Simulation summary

Calculations on P-phase sodium niobate with a symmetry test for piezoelectricity yield a maximum piezoelectric energy-harvesting FOM (e31,f)²/(ε_0ε_r) of 0.0 GPa, a hydrostatic piezoelectric coefficient dh of 0.0 pC/N, a largest shear component of the piezoelectric tensor dij of 0.0 pC/N and a maximum thickness-shear electromechanical coupling coefficient k² of 0.0 %. With a symmetry test for piezoelectricity, we obtain for monoclinic metaboric acid (HBO2) a maximum piezoelectric energy-harvesting FOM (e31,f)²/(ε_0ε_r) of 0.0 GPa, a hydrostatic piezoelectric coefficient dh of 0.0 pC/N, a largest shear component of the piezoelectric tensor dij of 0.0 pC/N and a maximum thickness-shear electromechanical coupling coefficient k² of 0.0 %. Calculations on pseudobrookite-type Sc2TiO5 with a symmetry test for piezoelectricity yield a maximum piezoelectric energy-harvesting FOM (e31,f)²/(ε_0ε_r) of 0.0 GPa, a hydrostatic piezoelectric coefficient dh of 0.0 pC/N, a largest shear component of the piezoelectric tensor dij of 0.0 pC/N and a maximum thickness-shear electromechanical coupling coefficient k² of 0.0 %. Calculations on LiF [P63/mmc] with a symmetry test for piezoelectricity yield a maximum piezoelectric energy-harvesting FOM (e31,f)²/(ε_0ε_r) of 0.0 GPa, a hydrostatic piezoelectric coefficient dh of 0.0 pC/N, a largest shear component of the piezoelectric tensor dij of 0.0 pC/N and a maximum thickness-shear electromechanical coupling coefficient k² of 0.0 %.